Calculated properties

vapor-phase conversion of RhH(CO)3 into RhH(NH2)2(CO)3 via N2H4 oxidative addition
functional: ωB97M-V//ωB97X-D3(BJ)
remark: spin-contaminated
Eckart transmission coefficient for the highest-energy transition state at 100 °C: 1.3
Eckart transmission coefficient for the highest-energy transition state at 200 °C: 1.2
Eckart transmission coefficient for the highest-energy transition state at 300 °C: 1.1
Eckart transmission coefficient for the highest-energy transition state at 400 °C: 1.1